ordered In0.5Ga0.5Se0.5Te0.5 (Cm), freestanding sheet, 1 layer | rev-vdW-DF2 | calculated Eg^dir 1.381 eV